We ran ωB97M-V//r2SCAN+rVV10 with a CCSD(T) cluster correction on the reaction SiH4 → SiH3* + H* (opening one of the surface's Si-Si bonds) on 2×1-reconstructed Si(100) with both atoms of each dimer terminated by one H apiece (surface cell area 1.18 nm²) (remark: not checked against measurements) and found that its energy change of reaction from isolated reactants to adsorbed products is -0.25 eV.
We ran rev-vdW-DF2 on an ordered monolayer of the phosphonic acid C11H25O3P (R-PO(OH)2 → RPO3H* + H*, R = undecyl, H* on a surface anion) on uncoated Cu2O(111) substrate (4.84 × 10¹⁴ molecules/cm², 3 per cell) (remark: not checked against measurements; a non-stoichiometric surface may be more stable; not every molecule is bonded to the surface; protons moved, so the layer isn't quite the equation's product; includes a rearrangement of the surface) and found that its SAM formation energy per molecule vs the unfunctionalized surface and gas-phase precursor (negative if exothermic) is -2.76 eV and its monolayer formation energy per unit area from the uncoated surface and the gas (negative if favourable) is -13.3 eV/nm².
When a Co atom occupying an Al lattice site in Ni2Al3 [P-3m1, trigonal] (Al(2d) site) is calculated with PBEsol + defect scattering theory (remark: not checked against measurements; may not be converged with the cell's size; the functionals differ widely), the Δρ_0,avg/c in the dilute limit is 36.2 μΩ cm per at.%.
We ran transition-state theory on r2SCAN+rVV10 on (diisopropylamino)silane adsorbed on clean tungsten (110) surface (surface cell area 1.13 nm²) and found that its Arrhenius parameter E_a of molecular desorption at 250 °C is 3.68 eV, its lg(A/s⁻¹) for desorption of the undissociated molecule, T = 250 °C is 19.0, its 150 °C rate constant for desorption as the intact molecule, as log10(k/s⁻¹) is -24.8, its 250 °C rate constant for desorption as the intact molecule, as log10(k/s⁻¹) is -16.4, its 350 °C rate constant for desorption as the intact molecule, as log10(k/s⁻¹) is -10.8 and its 450 °C rate constant for desorption as the intact molecule, as log10(k/s⁻¹) is -6.7.